tetragonal Sn4Zn3PdBa2 (#115) was studied in r²SCAN, where its bare Drude plasma energy equals 4.44 eV, its lowest unscreened intraband plasma energy over electric-field directions equals 2.85 eV, its lowest plasmon energy ħω_pl equals 11.33 eV, its solar absorptivity of the opaque material equals 40 %, its luminous transmittance of a 10 nm thick film equals 23 % and its spectral width of the hyperbolic regime equals 0.00 eV.
Within r²SCAN, cubic In5CaO8 (#216) is found to have a bare Drude plasma energy of 2.66 eV, a lowest plasmon energy ħω_pl of 1.05 eV, an onset of interband transitions of 1.13 eV, an extent of the optically clear region above the plasmon energy of 0.08 eV, a solar absorptivity of the opaque material of 78 % and a luminous transmittance of a 10 nm thick film of 93 %.
Within r²SCAN, tetragonal Bi4Au5 (#139) is found to have a bare Drude plasma energy of 5.10 eV, a lowest unscreened intraband plasma energy over electric-field directions of 4.56 eV, a lowest plasmon energy ħω_pl of 11.23 eV, a LSPR quality factor −ε′/ε″ (λ = 633 nm) of 0.36, a solar absorptivity of the opaque material of 32 % and a luminous transmittance of a 10 nm thick film of 16 %.
Within r2SCAN+rVV10, tetragonal BiSn2In2 (#139) is found to have a bare Drude plasma energy of 8.22 eV, a lowest unscreened intraband plasma energy over electric-field directions of 6.85 eV, a lowest plasmon energy ħω_pl of 12.17 eV, a LSPR quality factor −ε′/ε″ (λ = 633 nm) of 0.91, a solar absorptivity of the opaque material of 16 % and a luminous transmittance of a 10 nm thick film of 9 %.
monoclinic Zn11CaSi (#12) was studied in r²SCAN, where its bare Drude plasma energy equals 5.61 eV, its lowest unscreened intraband plasma energy over electric-field directions equals 5.02 eV, its lowest plasmon energy ħω_pl equals 12.65 eV, its LSPR quality factor −ε′/ε″ (λ = 633 nm) equals 0.55, its solar absorptivity of the opaque material equals 24 % and its luminous transmittance of a 10 nm thick film equals 11 %.
orthorhombic InCu2Sr2 (#71) was studied in r²SCAN, where its bare Drude plasma energy equals 3.79 eV, its lowest unscreened intraband plasma energy over electric-field directions equals 2.63 eV, its lowest plasmon energy ħω_pl equals 10.58 eV, its LSPR quality factor −ε′/ε″ (λ = 633 nm) equals 1.1, its solar absorptivity of the opaque material equals 34 % and its luminous transmittance of a 10 nm thick film equals 44 %.
monoclinic Zn2CuY2 (#12) was studied in r²SCAN, where its bare Drude plasma energy equals 2.93 eV, its lowest unscreened intraband plasma energy over electric-field directions equals 2.39 eV, its lowest plasmon energy ħω_pl equals 12.80 eV, its LSPR quality factor −ε′/ε″ (λ = 633 nm) equals 0.67, its solar absorptivity of the opaque material equals 37 % and its luminous transmittance of a 10 nm thick film equals 35 %.
monoclinic Pt2Nb5Ta4 (#12) was studied in r²SCAN, where its bare Drude plasma energy equals 3.83 eV, its lowest unscreened intraband plasma energy over electric-field directions equals 3.17 eV, its lowest plasmon energy ħω_pl equals 21.69 eV, its LSPR quality factor −ε′/ε″ (λ = 633 nm) equals 0.32, its solar absorptivity of the opaque material equals 32 % and its luminous transmittance of a 10 nm thick film equals 16 %.